Computed values

According to DFT (r2SCAN), PbAgLi2F8 (#65) has an absolute value of the spin moment μS at the Ag site (SOC included) of 0.54 μB.
According to DFT (r2SCAN), PuCr4S8 (#166) has an absolute value of the spin moment μS at the Pu site (SOC included) of 4.14 μB and a net spin magnetisation including spin-orbit coupling of 9.85 μB per formula unit.
According to DFT (r2SCAN), Ir4NiY2P3 (#115) has an absolute value of the spin moment μS at the Ni site (SOC included) of 0.00 μB.
At the DFT (r2SCAN) level, MnTl2Na2O6 (#12) shows an absolute value of the spin moment μS at the Mn site (SOC included) of 2.56 μB.
According to r2SCAN+U, Na2TlPuBr6 (R3) has an absolute value of the spin moment μS at the Pu site (SOC included) of 4.65 μB and a net spin magnetisation including spin-orbit coupling of 4.86 μB per formula unit.
At the r2SCAN+U level, CuBi3Ba4O12 (#139) shows an absolute value of the spin moment μS at the Cu site (SOC included) of 0.48 μB and a net spin magnetisation including spin-orbit coupling of 0.40 μB per formula unit.
According to DFT (r2SCAN), A15 IrTi3 has an absolute value of the spin moment μS at the Ti site (SOC included) of 0.32 μB and a net spin magnetisation including spin-orbit coupling of 0.38 μB per formula unit.
At the DFT (r2SCAN) level, SnNiRh2 (#139) shows an absolute value of the spin moment μS at the Rh site (SOC included) of 0.32 μB, an absolute value of the spin moment μS at the Ni site (SOC included) of 0.97 μB and a net spin magnetisation including spin-orbit coupling of 1.50 μB per formula unit.